Task: estimate the r²SCAN result for La4BaSi3O13 (#11).
Answer: formation energy -3.54 eV/atom

Q: What does r2SCAN+rVV10 give for a (10-1) slab of Bi2SrO4 (#15)?
A: The surface energy is 0.38 J/m2.

Task: estimate the r²SCAN result for a (10-10) slab of ordered Nb3Sn0.25Ge0.75 (#167).
Answer: surface energy 2.01 J/m2

Task: estimate the r²SCAN result for Rh3LaB2 (#191).
Answer: shear modulus 98 GPa and Young's modulus 253 GPa